gaseous HfCl4(NCMe), name: (acetonitrile)tetrachlorohafnium | ωB97M-V//ωB97X-D3(BJ) (remark: not checked against measurements; the ion may have a lower form) | adiabatic electron affinity (the anion is rearranged): 1.29 eV
ZrSiO4 (I4_1/amd), Ce(Zr) defect | hybrid DFT (HSE06) (remark: a further charge may be stable; not checked against measurements) | highest stable charge: 0.00 e | lowest stable charge: -1 e
dissociative attachment process e + Zn(SiCl3)Cl → Cl⁻ + Zn(SiCl3) in the gas phase | CCSD(T)//ωB97X-D3(BJ) (remark: not checked against measurements) | thermochemical threshold energy at 0 K: 1.02 eV
Ga vacancy with added 3 H near the interface of Al2O3 on GaN(0001), 3.4 Å into the GaN from interface 1, the Ga face, (0001), of GaN against Al2O3 | TASK (remark: one site in one model; one charge is only metastable; the same calculation in HSE06 missed its lab check) | transition level above valence band of GaN (+2/+1): -0.38 eV